Computed values

* wurtzite-derived N4WZn3: DFT-r2SCAN maximum directional lattice thermal conductivity at room temperature from the Boltzmann transport equation with r2SCAN 41.08 W/m·K
* rhombohedral Cs4P2Zn [R-3m], temperature: 300: DFT-r2SCAN maximum directional lattice thermal conductivity at room temperature from the Boltzmann transport equation with r2SCAN 0.62 W/m·K, isotropic average of the lattice thermal conductivity tensor at room temperature without isotopic disorder (phonon Boltzmann equation, r2SCAN meta-GGA) 0.59 W/m·K, fractional four-phonon contribution to the inverse lifetime of heat-carrying phonons at room temperature from Boltzmann transport theory at the r2SCAN level 15.3 %, r2SCAN BTE mean free path Λ_50 at 50% thermal conductivity accumulation at room temperature 14.0 nm, r2SCAN phonon thermal conductivity in the a direction at room temperature from Boltzmann transport theory 0.62 W/m·K, b-axis κ_l at room temperature obtained by solving the BTE with the r²SCAN functional 0.62 W/m·K
* tetragonal AsB2P [I-42d], temperature: 300: DFT-r2SCAN maximum directional lattice thermal conductivity at room temperature from the Boltzmann transport equation with r2SCAN 263.31 W/m·K, isotropic average of the lattice thermal conductivity tensor at room temperature without isotopic disorder (phonon Boltzmann equation, r2SCAN meta-GGA) 274.22 W/m·K, fractional four-phonon contribution to the inverse lifetime of heat-carrying phonons at room temperature from Boltzmann transport theory at the r2SCAN level 3.5 %, r2SCAN BTE mean free path Λ_50 at 50% thermal conductivity accumulation at room temperature 743.8 nm, r2SCAN phonon thermal conductivity in the a direction at room temperature from Boltzmann transport theory 262.88 W/m·K, b-axis κ_l at room temperature obtained by solving the BTE with the r²SCAN functional 262.88 W/m·K
* monoclinic AlCsTe2 [C2/c], temperature: 300: r²SCAN+rVV10 maximum directional lattice thermal conductivity at room temperature from the Boltzmann transport equation with r2SCAN 0.64 W/m·K, isotropic average of the lattice thermal conductivity tensor at room temperature without isotopic disorder (phonon Boltzmann equation, r2SCAN meta-GGA) 0.52 W/m·K, fractional four-phonon contribution to the inverse lifetime of heat-carrying phonons at room temperature from Boltzmann transport theory at the r2SCAN level 16.2 %, r2SCAN BTE mean free path Λ_50 at 50% thermal conductivity accumulation at room temperature 18.7 nm, r2SCAN phonon thermal conductivity in the a direction at room temperature from Boltzmann transport theory 0.64 W/m·K, b-axis κ_l at room temperature obtained by solving the BTE with the r²SCAN functional 0.63 W/m·K
* trigonal HfLuO2P [P3m1], temperature: 300: r²SCAN+rVV10 maximum directional lattice thermal conductivity at room temperature from the Boltzmann transport equation with r2SCAN 12.32 W/m·K, isotropic average of the lattice thermal conductivity tensor at room temperature without isotopic disorder (phonon Boltzmann equation, r2SCAN meta-GGA) 12.11 W/m·K, fractional four-phonon contribution to the inverse lifetime of heat-carrying phonons at room temperature from Boltzmann transport theory at the r2SCAN level 4.0 %, r2SCAN BTE mean free path Λ_50 at 50% thermal conductivity accumulation at room temperature 57.0 nm, r2SCAN phonon thermal conductivity in the a direction at room temperature from Boltzmann transport theory 12.32 W/m·K, b-axis κ_l at room temperature obtained by solving the BTE with the r²SCAN functional 12.32 W/m·K
* cubic Mg6O8Si [Fm-3m], temperature: 300: DFT-r2SCAN maximum directional lattice thermal conductivity at room temperature from the Boltzmann transport equation with r2SCAN 16.97 W/m·K, isotropic average of the lattice thermal conductivity tensor at room temperature without isotopic disorder (phonon Boltzmann equation, r2SCAN meta-GGA) 17.52 W/m·K, fractional four-phonon contribution to the inverse lifetime of heat-carrying phonons at room temperature from Boltzmann transport theory at the r2SCAN level 3.2 %, r2SCAN BTE mean free path Λ_50 at 50% thermal conductivity accumulation at room temperature 41.8 nm, r2SCAN phonon thermal conductivity in the a direction at room temperature from Boltzmann transport theory 16.97 W/m·K, b-axis κ_l at room temperature obtained by solving the BTE with the r²SCAN functional 16.97 W/m·K
* cubic yttrium scandium aluminium garnet (Y3Sc2Al3O12) [Ia-3d], temperature: 300: DFT-r2SCAN maximum directional lattice thermal conductivity at room temperature from the Boltzmann transport equation with r2SCAN 5.99 W/m·K, fractional four-phonon contribution to the inverse lifetime of heat-carrying phonons at room temperature from Boltzmann transport theory at the r2SCAN level 3.7 %, r2SCAN BTE mean free path Λ_50 at 50% thermal conductivity accumulation at room temperature 85.5 nm, r2SCAN phonon thermal conductivity in the a direction at room temperature from Boltzmann transport theory 5.99 W/m·K, b-axis κ_l at room temperature obtained by solving the BTE with the r²SCAN functional 5.99 W/m·K, κ_L,c(300 K) from DFT (r2SCAN) + phonon BTE 5.99 W/m·K; vs measured: thermal conductivity 8.5 W/(m K) (garnet, 298 K, undoped)
* rhombohedral Ba3BiN [R-3m], temperature: 300: r²SCAN+rVV10 maximum directional lattice thermal conductivity at room temperature from the Boltzmann transport equation with r2SCAN 0.85 W/m·K, isotropic average of the lattice thermal conductivity tensor at room temperature without isotopic disorder (phonon Boltzmann equation, r2SCAN meta-GGA) 0.57 W/m·K, fractional four-phonon contribution to the inverse lifetime of heat-carrying phonons at room temperature from Boltzmann transport theory at the r2SCAN level 22.8 %, r2SCAN BTE mean free path Λ_50 at 50% thermal conductivity accumulation at room temperature 1.9 nm, r2SCAN phonon thermal conductivity in the a direction at room temperature from Boltzmann transport theory 0.44 W/m·K, b-axis κ_l at room temperature obtained by solving the BTE with the r²SCAN functional 0.44 W/m·K
* MgHfO3 [R3c]: DFT-r2SCAN maximum directional lattice thermal conductivity at room temperature from the Boltzmann transport equation with r2SCAN 13.54 W/m·K, r2SCAN lattice thermal conductivity to linear CTE ratio κ_L/α at room temperature 1.64 MW/m
* orthorhombic AsBePSi [Pmm2], temperature: 300: DFT-r2SCAN maximum directional lattice thermal conductivity at room temperature from the Boltzmann transport equation with r2SCAN 148.60 W/m·K, isotropic average of the lattice thermal conductivity tensor at room temperature without isotopic disorder (phonon Boltzmann equation, r2SCAN meta-GGA) 123.94 W/m·K, fractional four-phonon contribution to the inverse lifetime of heat-carrying phonons at room temperature from Boltzmann transport theory at the r2SCAN level 6.8 %, r2SCAN BTE mean free path Λ_50 at 50% thermal conductivity accumulation at room temperature 524.1 nm, r2SCAN phonon thermal conductivity in the a direction at room temperature from Boltzmann transport theory 131.00 W/m·K, b-axis κ_l at room temperature obtained by solving the BTE with the r²SCAN functional 148.60 W/m·K
* LaY3Rh3PtSbTe3 [R3m]: r²SCAN+rVV10 maximum directional lattice thermal conductivity at room temperature from the Boltzmann transport equation with r2SCAN 3.63 W/m·K
* zinc-blende beryllium sulphide, temperature: 300: DFT-r2SCAN maximum directional lattice thermal conductivity at room temperature from the Boltzmann transport equation with r2SCAN 150.06 W/m·K, isotropic average of the lattice thermal conductivity tensor at room temperature without isotopic disorder (phonon Boltzmann equation, r2SCAN meta-GGA) 162.74 W/m·K, fractional four-phonon contribution to the inverse lifetime of heat-carrying phonons at room temperature from Boltzmann transport theory at the r2SCAN level 5.1 %, r2SCAN BTE mean free path Λ_50 at 50% thermal conductivity accumulation at room temperature 153.4 nm, r2SCAN phonon thermal conductivity in the a direction at room temperature from Boltzmann transport theory 150.06 W/m·K, b-axis κ_l at room temperature obtained by solving the BTE with the r²SCAN functional 150.06 W/m·K
* molybdenite (molybdenum(IV) sulfide) [P63/mmc]: r²SCAN+rVV10 maximum directional lattice thermal conductivity at room temperature from the Boltzmann transport equation with r2SCAN 100.12 W/m·K
* Cu2S [P43212], temperature: 300: DFT-r2SCAN maximum directional lattice thermal conductivity at room temperature from the Boltzmann transport equation with r2SCAN 1.21 W/m·K, isotropic average of the lattice thermal conductivity tensor at room temperature without isotopic disorder (phonon Boltzmann equation, r2SCAN meta-GGA) 1.11 W/m·K, fractional four-phonon contribution to the inverse lifetime of heat-carrying phonons at room temperature from Boltzmann transport theory at the r2SCAN level 16.9 %, r2SCAN BTE mean free path Λ_50 at 50% thermal conductivity accumulation at room temperature 12.2 nm, r2SCAN phonon thermal conductivity in the a direction at room temperature from Boltzmann transport theory 1.21 W/m·K, b-axis κ_l at room temperature obtained by solving the BTE with the r²SCAN functional 1.21 W/m·K; vs measured: Cu2S (phase not stated): thermal conductivity 0.00418 W/(cm K) (293.2 K)
* orthorhombic Bi3LuSr3 [Pnma]: r²SCAN+rVV10 maximum directional lattice thermal conductivity at room temperature from the Boltzmann transport equation with r2SCAN 1.13 W/m·K
* Zn3Se2S [Cc]: DFT-r2SCAN maximum directional lattice thermal conductivity at room temperature from the Boltzmann transport equation with r2SCAN 15.59 W/m·K